SmMgIn in P-62m by r2SCAN => rigidity modulus 41.5 GPa, tensile modulus 100 GPa, Poisson's ratio 0.20, density ρ 6.08 g/cm^3, modulus of hydrostatic compression 56.2 GPa, A^U 0.31
Cu2 La1 Ni1 Zn1 in Imm2 by r2SCAN => rigidity modulus 23.4 GPa, tensile modulus 64.8 GPa, Poisson's ratio 0.39, density ρ 7.66 g/cm^3, modulus of hydrostatic compression 92.9 GPa, A^U 1.5